First-principles data

Within vdW-DF2, atomic S adsorbed on Ru(0001), with a quarter layer of O in hcp hollows (2×2) (coverage 0.99 per nm²) is found to have a shortest bond from adsorbate S to surface Ru of 2.38 Å.